DFT results

Within RPBE//rev-vdW-DF2, the reaction Al(CH3O)Cl2* → Al(CH3O)Cl* + Cl* on Al-terminated Al3Ta(110) (remark: this method puts whole depositions too far uphill) is found to have a reaction energy (each species adsorbed separately) of 0.47 eV. the transfer of one O atom from adsorbed CH2C(CH2)CH2O to the Ru(10-15) surface to leave adsorbed trimethylenemethane (TMM) (tmm: trimethylenemethane) was studied in optB88-vdW//rev-vdW-DF2 (remark: not checked against measurements), where its reaction energy (each species adsorbed separately) equals -1.20 eV. Within HSE06-D3(BJ)//r2SCAN+rVV10, the reaction O-AlMe2* + OH → O-AlMe(CH2)* + H2O (hydrogen abstraction by a radical; following O-H* + AlMe3 → O-AlMe2* + CH4; the grafted Al is bonded to one O and one OH of the surface) on α-cristobalite SiO2(101) with 4.9 single silanols per nm² (1.63 nm² cell) (remark: not checked against measurements) is found to have a reaction energy (from the separated reactants to the separated products) of -0.84 eV, a reaction energy (from the separated reactants to the adsorbed products, before desorption) of -1.01 eV and a desorption energy of the gaseous product of 0.17 eV. Within HSE06-D3(BJ)//r2SCAN+rVV10, the etch step (*Si)2(*SiCl)Si• + HF(g) → (*Si)2(*SiCl)SiF + H(g) (the dangling bond taking F from HF) on (2×1) Si(100) with one chlorine atom chemisorbed on each atom of the surface dimers (1.18 nm² surface cell) (remark: not checked against measurements) is found to have a reaction energy (from the separated reactants to the separated products) of 0.31 eV. Within RPBE//r2SCAN+rVV10, the etch step *IrO + *O → IrO2(g) (the Ir is an adatom, and takes O from the terrace) on Ir(111) with a terrace O density of 3.9 per nm² (1.02 nm² surface cell) (remark: not checked against measurements; a structure isn't fully relaxed) is found to have a reaction energy (to the adsorbed product in its lowest form found) of -0.30 eV. Within RPBE//rev-vdW-DF2, the formation of CO* and OH* from COOH* on the Mo/N-terminated (001) facet of β-phase Mo2N (remark: not checked against measurements) is found to have a reaction energy (each species adsorbed separately) of -0.67 eV. Within r2SCAN+rVV10//rev-vdW-DF2, *AlH2I → *AlHI + *H over Mo(110) (remark: this method puts whole depositions too far uphill; a bond is so stretched that an adsorbate may be little more than its pieces; an adsorbate has partly split) is found to have a reaction energy (each species adsorbed separately) of -0.04 eV. the surface step cyclo[CCH2CHCHCHCHCH2CH]* → cyclo[CCH2CHCHCHCHCHCH]* + H* on the Al-terminated θ-CuAl2(001) surface was studied in RPBE//rev-vdW-DF2 (remark: not checked against measurements), where its reaction energy (each species adsorbed separately) equals 0.47 eV. the reaction NiCp(NO)* → Ni(NO)* + (Cp)* on Ni/Si-terminated NiSi(111) was studied in r2SCAN+rVV10//rev-vdW-DF2 (remark: this method puts whole depositions too far uphill), where its reaction energy (each species adsorbed separately) equals -0.52 eV. NH2* → NH* + H* on the Si-terminated NbSi2(10-12) surface was studied in r2SCAN+rVV10//rev-vdW-DF2 (remark: not checked against measurements; the surface itself rearranges), where its reaction energy (each species adsorbed separately) equals -0.17 eV. scission of AlFI* into AlF* and I* on γ-TiAl(110) terminated by Al was studied in optB88-vdW//rev-vdW-DF2 (remark: this method puts whole depositions too far uphill), where its reaction energy (each species adsorbed separately) equals 0.29 eV. The reaction O-H* + MoCl5 → O-MoCl4* + HCl at a full inhibitor layer of (dimethylamino)trimethylsilane (bound by SiMe3(NMe2) + H* → SiC3H9* + C2H7N; 2.0 per nm²) on β-Si3N4(0001) surface with OH and NH densities of 6.0 and 6.0 nm⁻², respectively (1.50 nm² supercell) was studied in r2SCAN+rVV10 (remark: not checked against measurements; the slab has a lower form), where its reaction energy (from the separated reactants to the separated products) equals 0.69 eV.